Simulation summary

compound, symmetry, functional, remark, formation energy referenced to the Imm2 phases of Al5P3As2 and Al5Sb3As2 [meV atom⁻¹]
Al5SbP2As2, "P1, triclinic", BLYP+D3(BJ), doubtful: it includes the strain energy of another functional's geometry, 13.88
Al10Sb5PAs4, "P1, triclinic", BLYP+D3(BJ), doubtful: it includes the strain energy of another functional's geometry, 10.71